Computed values

DFT (r2SCAN) predicts that interstitial N in Ta3SiC2 [P63/mmc] has a binding energy of one added N atom of 1.40 eV, a volume that one added N atom takes up of 4.6 Å³ and a change of the cell's net moment with one N atom added of 0.00 μB.